formula, symmetry, system, method, calculated Eg [eV]
K4ZnP2, R-3m, biaxially strained by +3% in the (0001) plane, B3LYP, 1.99